Calculated properties

orthorhombic BaSrPdAg [Amm2], under biaxial strain of +2% in the (001) plane by PBEsol => calculated band gap 0.00 eV
tetragonal SrCaO2 [P4/mmm], 4 GPa by AM05 => calculated band gap 3.23 eV
trigonal NaGeO6I [P312], under biaxial strain of -1% in the (0001) plane by HSE06 => calculated band gap 4.92 eV
rhombohedral MgZn3S2Se2 [R3m], uniaxial strain ∥ [0001]: +0.5% by LDA => calculated band gap 1.28 eV
tetragonal Nb2MoCo [P4/mmm], ε = +3.6% along [001], all other strain components zero by HSE06 => calculated band gap 0.00 eV
monoclinic Sr2LuWO6 [C2/m], +6.75% [100]/[010] shear strain by PBEsol => calculated band gap 0.00 eV
rhombohedral Na3HgF6 [R3] by BLYP (remark: doubtful: a missing or small moment may come from starting with too little spin, or none) => calculated band gap 0.00 eV
LiYAuGa [F-43m] by LDA => calculated band gap 0.42 eV
tetragonal Hf3ZrGe4Sb4 [I4mm] by HISS => calculated band gap 0.00 eV
orthorhombic HfZr2Co3Zn3In3 [Imm2], under biaxial strain of +0.5% in the (001) plane by HSE06 (remark: doubtful: the gap is so narrow that the bands may be crossed or inverted) => calculated band gap 0.13 eV
monoclinic Rb4SiCN4 [C2/m], with the lattice vectors of K4SiCN4 by HSE06 => calculated band gap 2.64 eV
orthorhombic tantala (Ta2O5) [Cmmm], (100) biaxial strain, ε∥ = +3.6%, ε⊥ = 0 by DD-RSH-CAM+SOC => calculated band gap 4.47 eV [experiment: unstrained Ta2O5 (phase not stated): band gap = 4.0 eV]